Si(001)-2×1 with Cl termination, reaction GeCl2(g) + Cl* → GeCl3* (insertion in a surface bond) at a surface Ge atom next to Si, cell area 2.36 nm²
functional: transition-state theory on HSE06-D3(BJ)//r2SCAN+rVV10
remark: not checked against measurements
log10 of the rate of crossing the barrier in s⁻¹ (from the gas at 1 Torr, per free site, 400 °C): -1.3
log10 of the rate of crossing the barrier in s⁻¹ (from the gas at 1 Torr, per free site, 600 °C): -0.7
log10 of the rate of crossing the barrier in s⁻¹ (from the gas at 1 Torr, per free site, 800 °C): -0.3
log10 of the rate of crossing the barrier in s⁻¹ (from the gas at 1 Torr, per free site, 1000 °C): 0.0
log10 of the rate constant of crossing the barrier in s⁻¹ (from the adsorbed state, 400 °C): 6.5
log10 of the rate constant of crossing the barrier in s⁻¹ (from the adsorbed state, 600 °C): 7.6

Si(111), with one H on each top Si atom, etch step (*Si)SiH2Cl + H2O(g) → *SiH + SiH2Cl(OH)(g) (H2O breaking the last Si-Si back bond), 1.15 nm² cell
functional: transition-state theory on ωB97M-V//r2SCAN+rVV10 with a CCSD(T) cluster correction
remark: r2SCAN+rVV10 missed its lab check on barriers
log10 of the rate of crossing the barrier in s⁻¹ (from the gas at 1 Torr, per free site, 25 °C): -20.5
log10 of the rate of crossing the barrier in s⁻¹ (from the gas at 1 Torr, per free site, 250 °C): -10.7
log10 of the rate of crossing the barrier in s⁻¹ (from the gas at 1 Torr, per free site, 600 °C): -5.4
log10 of the rate constant of crossing the barrier in s⁻¹ (from the adsorbed state, 25 °C): -14.2
log10 of the rate constant of crossing the barrier in s⁻¹ (from the adsorbed state, 250 °C): -3.5

α-cristobalite SiO2(101) with 4.9 single silanols per nm², etch step (*O)2SiF2 + HF(g) → (*O)SiF3 + *OH (HF breaking the Si-O back bond; once the site has reacted with 1 HF), 1.63 nm² cell
functional: transition-state theory on ωB97M-V//r2SCAN+rVV10
remark: r2SCAN+rVV10 missed its lab check on barriers; a higher saddle may lie on the way
log10 of the rate of crossing the barrier in s⁻¹ (from the gas at 1 Torr, per free site, 25 °C): -12.2
log10 of the rate of crossing the barrier in s⁻¹ (from the gas at 1 Torr, per free site, 250 °C): -6.3
log10 of the rate of crossing the barrier in s⁻¹ (from the gas at 1 Torr, per free site, 600 °C): -3.0
log10 of the rate constant of crossing the barrier in s⁻¹ (from the adsorbed state, 25 °C): -11.0
log10 of the rate constant of crossing the barrier in s⁻¹ (from the adsorbed state, 250 °C): -1.2
log10 of the rate constant of crossing the barrier in s⁻¹ (from the adsorbed state, 600 °C): 4.0

4H-SiC(000-1), otherwise H-terminated, reaction SiH3CH3(g) → SiH2CH3* + H* (dissociative adsorption) at two neighbouring top atoms (bare C and bare C), 0.98 nm² supercell
functional: transition-state theory on rev-vdW-DF2//r2SCAN+rVV10
remark: r2SCAN+rVV10 missed its lab check on barriers; a spin crossing wasn't calculated; its electronic state is in doubt
log10 of the rate of crossing the barrier in s⁻¹ (from the gas at 1 Torr, per free site, 1100 °C): 3.3
log10 of the rate of crossing the barrier in s⁻¹ (from the gas at 1 Torr, per free site, 1350 °C): 3.3
log10 of the rate of crossing the barrier in s⁻¹ (from the gas at 1 Torr, per free site, 1600 °C): 3.3

otherwise H-saturated Ge(001)(2×1), reaction SiH4(g) → SiH3* + H* (dissociative adsorption) at the two atoms of one dimer (bare Ge and bare Ge), 2.56 nm² supercell
functional: transition-state theory on RPBE//r2SCAN+rVV10
remark: r2SCAN+rVV10 missed its lab check on barriers
log10 of the rate of crossing the barrier in s⁻¹ (from the gas at 1 Torr, per free site, 300 °C): -3.5
log10 of the rate of crossing the barrier in s⁻¹ (from the gas at 1 Torr, per free site, 400 °C): -2.5
log10 of the rate of crossing the barrier in s⁻¹ (from the gas at 1 Torr, per free site, 500 °C): -1.7